* Sc<sub>5</sub>InN<sub>6</sub> [P2/m]: PET-MAD-S 1.6 (machine-learned potential) polycrystalline shear modulus in the Voigt-Reuss-Hill approximation 145.4 GPa, Hill Young's modulus E<sub>H</sub> 348.3 GPa
* Ta3NbTi2C6 [C2]: MACE-MPA-0 (machine-learned potential) polycrystalline shear modulus in the Voigt-Reuss-Hill approximation 214.7 GPa, Hill Young's modulus E<sub>H</sub> 528.9 GPa
* B2 WMo [Pm-3m]: EAM (force field) polycrystalline shear modulus in the Voigt-Reuss-Hill approximation 137.4 GPa, Hill Young's modulus E<sub>H</sub> 356.9 GPa, C<sub>11</sub> 488.1 GPa, C<sub>12</sub> 199.1 GPa, C<sub>44</sub> 132.9 GPa, Poisson's ratio (Hill) 0.299
* Cd<sub>2</sub>Hg<sub>2</sub>S<sub>3</sub>Te [P3m1]: MACE-MPA-0 (machine-learned potential) polycrystalline shear modulus in the Voigt-Reuss-Hill approximation 13.71 GPa, Hill Young's modulus E<sub>H</sub> 37.04 GPa, C<sub>11</sub> 59.85 GPa, C<sub>12</sub> 34.24 GPa, C<sub>13</sub> 27.91 GPa, C<sub>33</sub> 72.50 GPa
* TiZrCrN<sub>3</sub> [I4mm]: SevenNet-0 (machine-learned potential) polycrystalline shear modulus in the Voigt-Reuss-Hill approximation 86.59 GPa, Hill Young's modulus E<sub>H</sub> 234.1 GPa, C<sub>11</sub> 431.1 GPa, C<sub>12</sub> 288.4 GPa, C<sub>13</sub> 187.2 GPa, C<sub>33</sub> 286.6 GPa
* Mg5S3Se2 [Cm]: PET-OMat-S (machine-learned potential) polycrystalline shear modulus in the Voigt-Reuss-Hill approximation 17.32 GPa, Hill Young's modulus E<sub>H</sub> 46.58 GPa
* YCu<sub>2</sub>GaO<sub>4</sub> [P-3m1], constrained to the ScCu<sub>2</sub>GaO<sub>4</sub> lattice: MACE-MPA-0 (machine-learned potential) polycrystalline shear modulus in the Voigt-Reuss-Hill approximation 24.18 GPa, Hill Young's modulus E<sub>H</sub> 69.37 GPa, C<sub>11</sub> 204.6 GPa, C<sub>12</sub> 124.5 GPa, C<sub>13</sub> 149.1 GPa, C<sub>33</sub> 442.2 GPa
* zinc-blende SiGe: optB88-vdW polycrystalline shear modulus in the Voigt-Reuss-Hill approximation 55.94 GPa, Hill Young's modulus E<sub>H</sub> 132.9 GPa, energy difference ΔE with respect to the Cm phase 20.02 meV per atom, Poisson's ratio (Hill) 0.188, Vickers hardness (empirical model) 8.447 GPa
* wurtzite HgS: PBEsol (remark: doubtful) polycrystalline shear modulus in the Voigt-Reuss-Hill approximation 15.50 GPa, Hill Young's modulus E<sub>H</sub> 42.81 GPa, C<sub>11</sub> 82.31 GPa, C<sub>12</sub> 53.23 GPa, C<sub>13</sub> 43.61 GPa, C<sub>33</sub> 92.79 GPa
* In<sub>2</sub>PSb [P-4m2]: PBEsol (remark: doubtful) polycrystalline shear modulus in the Voigt-Reuss-Hill approximation 21.68 GPa, Hill Young's modulus E<sub>H</sub> 57.11 GPa, C<sub>11</sub> 80.49 GPa, C<sub>12</sub> 35.03 GPa, C<sub>13</sub> 40.75 GPa, C<sub>33</sub> 74.67 GPa
* Zn4S2SeTe [P3m1]: PET-OMat-S (machine-learned potential) polycrystalline shear modulus in the Voigt-Reuss-Hill approximation 26.20 GPa, Hill Young's modulus E<sub>H</sub> 67.96 GPa, C<sub>11</sub> 92.91 GPa, C<sub>12</sub> 41.02 GPa, C<sub>13</sub> 30.72 GPa, C<sub>33</sub> 111.8 GPa
* fluorite-type NiSi<sub>2</sub>: PET-OMat-S (machine-learned potential) polycrystalline shear modulus in the Voigt-Reuss-Hill approximation 39.30 GPa, Hill Young's modulus E<sub>H</sub> 107.9 GPa, C<sub>11</sub> 178.3 GPa, C<sub>12</sub> 122.8 GPa, C<sub>44</sub> 49.60 GPa